Task: estimate the PBEsol+U result for Ba2TiZrO6 (space group P4/mmm) (on the lattice of Ba2HfZrO6).
Answer: B$_0$ 126 GPa

Q: What does GFN1-xTB (tight binding) give for Al3PAs2 (space group Imm2)?
A: The B$_0$ is 68 GPa.